Computed values

formula & symmetry & theory & remark & relative energy vs. the P$\bar{3}$m1 polymorph [meV atom⁻¹] \\
\hline
MgZn$_2$O$_3$ & No. 44 & PBEsol & - & -27.33 \\
ScAgTe2 & R3m & LDA & - & 18.45 \\
Nb$_2$C (diniobium carbide) & No. 58 & HSE06 & doubtful: it includes the strain energy of another functional's geometry & 3.71 \\
La$_2$O$_3$ (lanthanum oxide) & No. 148 & PET-OMAD-S (machine-learned potential) & - & 32.17 \\